formula, symmetry, case, theory, calculated band gap [eV]
MgZrN2, R-3m, -, HSE06, 2.03
NbInS₂, -, "(11-20)-cut slab, roughly 8 Å in thickness, outermost Nb sites occupied by V", HSE06, 0.00
Sc₆In₂N, "Fm-3m, no. 225", "(111) slab, 10.3 Å slab", LDA, 0.00
beta-SrCN2, R-3m, "(11-20) surface, 7.9 Å film", N12-SX, 3.45
Ta₂Nb₅, "R-3m, no. 166", "(0001) slab, 13.3 Å slab", PBEsol, 0.00
YZrP₂, "R-3m, no. 166", "(10-10) slab, 6.6 Å slab", HSE06, 0.00
ordered Rb₂Se₀.₂₅S₀.₂₅Te₀.₅, "P2/m, no. 10", -, HSE06, 2.55
Y₂RuCo, -, "(110)-cut slab, roughly 7 Å in thickness, outermost Co sites occupied by Fe", HSE06, 0.00